Computed values

Within r2SCAN, an O atom (neighbours Ga at 1.83 Å (which has 4 O), Zn at 1.85 Å (3 O), Zn at 2.01 Å (4 O); 2.59 Å from the defect) at an O vacancy (charge 0; the missing O was bonded to 2 Ga and 1 Zn; nearest metals Ga at 1.5 Å, Ga at 1.6 Å, Zn at 2.4 Å, Ga at 3.3 Å and Zn at 3.5 Å) in amorphous 1:3:6 indium-gallium-zinc oxide (remark: not checked against measurements; a learned potential made the glass; with the core hole its sign may differ) is found to have an initial-state O 1s core-level binding energy shift relative to the O average in the defect-free film of -0.03 eV and an O 1s binding energy shift without final-state effects, relative to the same atom in the absence of the defect of 0.45 eV.
Within r2SCAN, an O atom (bonded to 1 In and 3 Zn; 3.12 Å from the defect) at an O vacancy with one H 3.4 Å away (charge -1; as H on metal; the missing O was bonded to 1 Ga and 2 Zn; the metals nearest to the vacant site are Zn at 1.6 Å, Zn at 1.7 Å, Zn at 2.1 Å, Zn at 2.2 Å and Zn at 3.3 Å) in amorphous In-Ga-Zn oxide (In:Ga:Zn = 1:1:4) (remark: not checked against measurements; a learned potential made the glass; it may ionize in a larger cell; metals trap two of the electrons, and in HSE06 such forms are almost never as stable as charge +1; includes a lasting rearrangement of the glass; without the cell's charged background, about 0.2 eV higher per unit of positive charge; with the core hole its sign may differ) is found to have an initial-state O 1s core-level binding energy shift relative to the O average in the defect-free film of 0.18 eV and an O 1s binding energy shift without final-state effects, relative to the same atom in the absence of the defect of -0.03 eV.
An O atom (bonded to 1 In and 3 Zn; 2.57 Å from the defect) at an O vacancy (charge +2; the missing O was bonded to 2 In, 1 Ga and 1 Zn; nearest metals Zn at 2.3 Å, Ga at 2.3 Å, In at 2.4 Å, In at 2.4 Å and Zn at 3.7 Å) in amorphous InGaZnO4 generated with a cooling rate of 3 K/ps was studied in r2SCAN (remark: not checked against measurements; a learned potential made the glass; without the cell's charged background, about 0.2 eV higher per unit of positive charge; with the core hole its sign may differ), where its initial-state O 1s core-level binding energy shift relative to the O average in the defect-free film equals 0.21 eV and its O 1s binding energy shift without final-state effects, relative to the same atom in the absence of the defect equals 0.46 eV.
Within r2SCAN, an O atom (bonded to 1 In and 3 Zn; 2.58 Å from the defect) at an O vacancy (charge +2; the missing O was bonded to 2 In and 2 Zn; nearest metals In at 2.4 Å, In at 2.7 Å, Zn at 2.7 Å, Zn at 2.7 Å and Zn at 2.7 Å) in a-InZnO (In:Zn = 1:1) (remark: not checked against measurements; a learned potential made the glass; without the cell's charged background, about 0.2 eV higher per unit of positive charge; with the core hole its sign may differ) is found to have an initial-state O 1s core-level binding energy shift relative to the O average in the defect-free film of 0.36 eV and an O 1s binding energy shift without final-state effects, relative to the same atom in the absence of the defect of 0.23 eV.
Within r2SCAN, an O atom (bonded to 4 Ga; to 3 Ga without the defect; 2.82 Å from the defect) at interstitial H (charge -1; as H on metal; nearest metals Ga at 1.6 Å, Zn at 2.0 Å, Ga at 3.1 Å, Zn at 3.1 Å and Zn at 3.2 Å) in a-GaZnO (Ga:Zn = 5:1) (remark: not checked against measurements; a learned potential made the glass; usually not the lowest form at this charge; includes a lasting rearrangement of the glass; without the cell's charged background, about 0.2 eV higher per unit of positive charge; with the core hole its sign may differ) is found to have an initial-state O 1s core-level binding energy shift relative to the O average in the defect-free film of 0.67 eV and an O 1s binding energy shift without final-state effects, relative to the same atom in the absence of the defect of -0.10 eV.
Within r2SCAN, an O atom (bonded to 1 In and 2 Ga; 2.68 Å from the defect) at an O vacancy holding one H (charge +1; as H on metal; the missing O was bonded to 1 In and 2 Ga; nearest metals Ga at 1.7 Å, In at 2.0 Å, Ga at 2.6 Å, Ga at 3.3 Å and In at 3.4 Å) in amorphous In-Ga oxide (In:Ga = 1:2) (remark: not checked against measurements; a learned potential made the glass; without the cell's charged background, about 0.2 eV higher per unit of positive charge; with the core hole its sign may differ) is found to have an initial-state O 1s core-level binding energy shift relative to the O average in the defect-free film of -0.05 eV and an O 1s binding energy shift without final-state effects, relative to the same atom in the absence of the defect of 0.02 eV.
An O atom (bonded to 4 Zn; 3.02 Å from the defect) at an O vacancy (charge 0; the missing O was bonded to 4 Zn; nearest metals Zn at 1.6 Å, Zn at 1.7 Å, Zn at 1.8 Å, Zn at 2.5 Å and In at 3.0 Å) in a-InZnO (In:Zn = 1:5) was studied in r2SCAN (remark: not checked against measurements; a learned potential made the glass; it may ionize in a larger cell; with the core hole its sign may differ), where its initial-state O 1s core-level binding energy shift relative to the O average in the defect-free film equals 0.07 eV and its O 1s binding energy shift without final-state effects, relative to the same atom in the absence of the defect equals 0.00 eV.
Within r2SCAN, an O atom (bonded to 2 In and 2 Zn; 3.39 Å from the defect) at interstitial H (charge -1; as a hydroxyl; nearest metals Zn at 2.4 Å, Zn at 2.4 Å, Zn at 2.4 Å, Ga at 2.6 Å and In at 2.7 Å) in amorphous 5:1:6 indium-gallium-zinc oxide (remark: not checked against measurements; a learned potential made the glass; it may ionize in a larger cell; metals trap two of the electrons, and in HSE06 such forms are almost never as stable as charge +1; includes a lasting rearrangement of the glass; without the cell's charged background, about 0.2 eV higher per unit of positive charge; with the core hole its sign may differ) is found to have an initial-state O 1s core-level binding energy shift relative to the O average in the defect-free film of 0.57 eV and an O 1s binding energy shift without final-state effects, relative to the same atom in the absence of the defect of 0.34 eV.